Compound, Space group, Functional, D(EF) [per eV per atom]
FeHf3Sn2Zr3, P-62m, r2SCAN, 0.82